We ran harmonic transition-state theory on RPBE//rev-vdW-DF2 on the surface reaction CoH(PF<sub>3</sub>)<sub>3</sub>_ads → CoH(PF<sub>3</sub>)<sub>2</sub>_ads + PF<sub>3</sub>_ads on CoSi<sub>2</sub>(111), Si termination and found that its decadic logarithm of the forward rate coefficient in s⁻¹ at 200 °C is 6.0, its decadic logarithm of the forward rate coefficient in s⁻¹ at 300 °C is 7.4, its decadic logarithm of the forward rate coefficient in s⁻¹ at 400 °C is 8.4 and its 300 °C reverse rate constant per site at unit coverages, log10(k/s⁻¹) is -0.6.

When rutile-phase TiO<sub>2</sub> with 1 substitutional Sn on the Ti sublattice per 8-formula-unit supercell ((001) film at -2% biaxial strain, space group C2/m, the ideal rutile cell's axes a ≤ b, single domain at 0 K and fixed strain) is calculated with DFT-PBEsol (remark: the same calculation in r2SCAN+rVV10 missed its lab check; a very soft mode makes the permittivity uncertain normal to the film; functionals disagree over twofold along one direction; functionals give different space groups; undoped rutile TiO2 comes out much too soft), the minimum principal static relative permittivity is 161, the intermediate principal static relative permittivity is 233 and the largest principal zero-frequency dielectric constant is 680.

When a C atom (bonded to 2 C, and to 2 Ru of the surface) of intact adsorbed 3-hexyne on Ru(0001) fully covered with fcc-site H (coverage 0.99 per nm²) is calculated with PBEsol ΔSCF on r2SCAN+rVV10 geometries (remark: not checked against measurements; at best metastable, as a reacted form is lower; a bond of the surface opens), the core-level C 1s binding-energy shift (relative to C bonded to 2 C in gaseous hexyne, after adding the adsorbate-free surface's work function) is -0.93 eV.

We ran PBE0-D3(BJ)//ωB97X-D3(BJ) on the gas-phase ion-pair formation e⁻ + Al(O)Me → AlMe⁺ + O⁻ + e⁻ (remark: not checked against measurements) and found that its thermochemical threshold at 0 K is 11.33 eV.